DFT results

r2SCAN ΔSCF on r2SCAN+rVV10 geometries gives a C atom (in a molecule with no bond to the surface; bonded to 2 H, N and C) of intact adsorbed (3-aminopropyl)triethoxysilane on α-cristobalite SiO₂ (101) with silanol number αOH = 4.9 nm⁻² (single silanols) (adsorbed at a surface density of 0.61 × 10¹⁴ per cm²) (remark: its lab check passed, but had no case like this) a C 1s core ionization energy (relative to the vacuum level of the surface with no adsorbate, calibrated using one experimental peak) of 291.49 eV.